{"formula": "(0001) LaF3 surface", "case": "ligand transfer F* + SiF2Cl2 → Cl* + SiF3Cl, which hands Cl to a top La atom (originally bonded to 9 F), 1.33 nm² surface cell", "xc": "r2SCAN+rVV10", "remark": "not checked against measurements", "lowest bound-state energy found, referenced to the separated reactants [eV]": -1.57}
{"formula": "fivefold site on the (01-12) surface of GaF3", "case": "ligand transfer F* + TiCl4 → Cl* + TiFCl3, which hands Cl to a top Ga atom (originally bonded to 5 F), 2.01 nm² surface cell", "xc": "ωB97M-V//r2SCAN+rVV10", "remark": "not checked against measurements", "lowest bound-state energy found, referenced to the separated reactants [eV]": -2.11}
{"formula": "6-fold site of α-AlF3(01-12)", "case": "ligand transfer F* + SiBr4 → Br* + SiFBr3, which hands Br to a top Al atom (originally bonded to 6 F), 1.92 nm² surface cell", "xc": "rev-vdW-DF2//r2SCAN+rVV10", "remark": "not checked against measurements", "lowest bound-state energy found, referenced to the separated reactants [eV]": -1.07, "energy of the separated products relative to the most strongly bound state found [eV]": 0.97}
{"formula": "fluorinated m-ZrO2(-111) with 18.0 F/nm²", "case": "ligand transfer F* + AlCl(CH3)2 → Cl* + AlF(CH3)2, which hands Cl to a top Zr atom (originally bonded to 5 F and 3 O; already with 1 Cl in place of as many F), 1.33 nm² surface cell", "xc": "ωB97M-V//r2SCAN+rVV10", "remark": "not checked against measurements; the starting surface has a lower form; the surface is metastable, as it has a lower form", "lowest bound-state energy found, referenced to the separated reactants [eV]": -1.90}
{"formula": "(01-12) InF3 surface", "case": "ligand transfer F* + SiCl3(CH3) → Cl* + SiFCl2(CH3), which hands Cl to a top In atom (originally bonded to 6 F), 1.17 nm² surface cell", "xc": "r2SCAN+rVV10", "remark": "not checked against measurements", "lowest bound-state energy found, referenced to the separated reactants [eV]": -1.45, "energy of the separated products relative to the most strongly bound state found [eV]": 0.62}
{"formula": "GaN(0001) with 3 F per 4 outermost Ga atoms", "case": "ligand transfer F* + TiCl4 → Cl* + TiFCl3, which hands Cl to a top Ga atom (originally bonded to 3 N and 3 F), 1.40 nm² surface cell", "xc": "RPBE//r2SCAN+rVV10", "remark": "not checked against measurements; the polar slab has an unscreened field", "lowest bound-state energy found, referenced to the separated reactants [eV]": -1.29}
{"formula": "(110) ZnF2 surface", "case": "ligand transfer F* + SiCl3(CH3) → Cl* + SiFCl2(CH3), which hands Cl to a top Zn atom (originally bonded to 5 F), 1.65 nm² surface cell", "xc": "RPBE//r2SCAN+rVV10", "remark": "not checked against measurements", "lowest bound-state energy found, referenced to the separated reactants [eV]": -0.44, "energy of the separated products relative to the most strongly bound state found [eV]": -0.09}
{"formula": "(111) CdF2 surface", "case": "ligand transfer F* + AlCl(CH3)2 → Cl* + AlF(CH3)2, which hands Cl to a top Cd atom (originally bonded to 7 F), 1.50 nm² surface cell", "xc": "RPBE//r2SCAN+rVV10", "remark": "not checked against measurements", "lowest bound-state energy found, referenced to the separated reactants [eV]": -1.59, "energy of the separated products relative to the most strongly bound state found [eV]": 0.85}
{"formula": "(100) HfF4 surface", "case": "ligand transfer F* + SiCl2(CH3)2 → Cl* + SiFCl(CH3)2, which hands Cl to a top Hf atom (originally bonded to 6 F), 1.52 nm² surface cell", "xc": "r2SCAN+rVV10", "remark": "not checked against measurements", "lowest bound-state energy found, referenced to the separated reactants [eV]": -1.37, "energy of the separated products relative to the most strongly bound state found [eV]": 1.14}
{"formula": "(110) MgF2 surface", "case": "ligand transfer F* + BCl3 → Cl* + BFCl2, which hands Cl to a top Mg atom (originally bonded to 5 F), 1.58 nm² surface cell", "xc": "rev-vdW-DF2//r2SCAN+rVV10", "remark": "not checked against measurements", "lowest bound-state energy found, referenced to the separated reactants [eV]": -0.88}
{"formula": "fluorinated α-Al2O3(0001), with 10.2 F per nm²", "case": "ligand transfer F* + SiHCl(CH3)2 → Cl* + SiHF(CH3)2, which hands Cl to a top Al atom (originally bonded to 2 O and 2 F), 1.37 nm² cell", "xc": "rev-vdW-DF2//r2SCAN+rVV10", "remark": "not checked against measurements; the starting site has a lower form", "lowest bound-state energy found, referenced to the separated reactants [eV]": -1.09, "energy of the separated products relative to the most strongly bound state found [eV]": 0.93}
{"formula": "β-ZrF4(100) with one extra ZrF4 unit", "case": "ligand transfer F* + AlCl(CH3)2 → Cl* + AlF(CH3)2, which hands Cl to the added Zr atom (originally bonded to 6 F; already with 1 Cl in place of as many F), 1.54 nm² surface cell", "xc": "ωB97M-V//r2SCAN+rVV10", "remark": "not checked against measurements", "lowest bound-state energy found, referenced to the separated reactants [eV]": -1.78, "energy of the separated products relative to the most strongly bound state found [eV]": 2.08}
{"formula": "fluorinated β-Ga2O3 (010) surface with an F coverage of 11.6 nm⁻²", "case": "ligand transfer F* + SiF3Cl → Cl* + SiF4, which hands Cl to a top Ga atom (originally bonded to 3 F and 2 O), 1.37 nm² surface cell", "xc": "r2SCAN+rVV10", "remark": "not checked against measurements; the surface is metastable, as it has a lower form", "lowest bound-state energy found, referenced to the separated reactants [eV]": -1.69}